First-principles data

transition-state theory on r²SCAN+rVV10 (no better than guessing on published processes) run on bare W(110) vs. amorphous Si3N4, NH2 and NH densities 4.3 and 4.3 nm⁻², initial uptake of TaCl5 after the inhibitor aniline (100 Pa; a layer with a one-molecule gap in each cell wherever it stays), precursor at 10 Pa (remark: this method missed its lab check on sticking probabilities; first steps on ideal surfaces, not a film's selectivity; one patch of a glass that a learned potential made; the slab has a lower form; this approach missed its lab check on selectivity; uptake on W(110) may be too high) finished: log10 of the uptake rate on W(110) over that on Si3N4 (250 °C) = 0.0, log10 of the uptake rate on W(110) over that on Si3N4 (400 °C) = 0.0, log10 of the uptake rate on W(110) over that on Si3N4 (550 °C) = 0.1